First-principles data

Task: estimate the optB88-vdW//r²SCAN+rVV10 result for tris(acetylacetonato)iridium adsorbed on a full inhibitor layer of (dimethylamino)trimethylsilane (bound by SiMe3(NMe2) + H* → SiC3H9* + C2H7N; 2.8 per nm²) on non-crystalline SiO2 with 4.1 surface OH groups per square nanometer (1.45 nm² supercell) (remark: not checked against measurements; crowded by its periodic images; one patch of a glass that a learned potential made; the slab has a lower form).
Answer: ΔE_ads for the molecularly adsorbed state (negative = stable) -1.24 eV